Calculated properties

HSE06+D3 run on B2 CuSc (space group Pm-3m, No. 221) finished: formation energy = -0.3 eV per atom
HSE06 with spin-orbit coupling run on cubic Y2O3 (space group Ia-3), on the r2SCAN structure finished: calculated least direct gap = 5.67 eV; vs lab value: band gap = 5.6 eV (approximate value)
diffusion Monte Carlo run on B1 rubidium bromide, on the r2SCAN+rVV10 structure finished: cohesive energy = 3.15 eV per atom; vs lab value: cohesive energy = 584 kJ/mol (heats of formation)
HSE06+D3 run on Cd2Re2O7 (space group Fd-3m) finished: lattice constant a = 10.149 Å; vs lab value: a = 10.226 Å (Ca2Nb2O7 type, 298 K)